DFT results

At the r2SCAN level, orthorhombic Re2P (#62) shows a ρ of 16.37 g/cm^3, a cohesive energy Ec of 6.46 eV/atom and a Fermi-level density of states of 0.421 per eV per atom. When it is measured, the density is 16.387 g/cm³ (X-ray).
At the HSE06 level, tetragonal AlZn2CuSe4 (#112) shows a calculated Eg^dir of 2.23 eV.
According to HSE06, hexagonal TlKTe (#194) has a calculated bandgap energy of 1.7 eV.
According to PBE, orthorhombic AgMgEu2 (#38) has a formation energy per atom of -0.2 eV/atom.